Compound; Symmetry; System; Method; Surface energy σ [J m⁻²]
AgGaNBr; R3m; (11-20) surface, 10.0 Å film; PET-MAD-S 1.6 (machine-learned potential); 0.28